{"formula": "α-cristobalite SiO2(101) with 4.9 single silanols per nm²", "case": "band of the symmetric Al-C stretch of CH3 bonded to Al (mixed with the rock of CH3 bonded to Al; the higher in wavenumber of 2 such; one mode per cell) at the reacting site after the step O-SiMe3* + Al2Me6 → O-Al2Me5* + SiMe4 (earlier: SiMe3(NMe2) binds at O-H and loses NMe2 as HNMe2), 1.6 nm² cell", "xc": "rev-vdW-DF2", "remark": "such values missed their lab check in r2SCAN+rVV10; the product may have lower forms", "harmonic wavenumber [cm⁻¹]": 578}